Calculated properties

Calculations on TaScP₂Cl₂ (P2/m) with PBE+D3(BJ) yield a mean distance from the P site to its 6 nearest neighbours of 2.914 Å.

With PBE+D3(BJ), we obtain for GaPS₂Se₂ (P2/m) a mean distance from the P site to its 6 nearest neighbours of 2.372 Å.